Me-amd adsorbed on Si-terminated IrSi(011) (axes b < a < c), Me-amd: N,N'-dimethylacetamidinate by optB88-vdW//rev-vdW-DF2 (remark: the same calculation in rev-vdW-DF2 missed its lab check) -> ΔEf (vs. CH4(g), NH3(g), H2(g)) 2.33 eV
(In, Nb) co-doped monoclinic HfO2 (P21/c) with 3.12% In and 3.12% Nb on the cation sites, stress-free, Hf30InNbO64 SQS supercell, one configuration by r²SCAN (remark: not checked against measurements) -> shortest edge length of the pseudo-cubic unit cell 5.112 Å, intermediate pseudo-cubic cell parameter 5.180 Å, longest pseudocubic axis 5.295 Å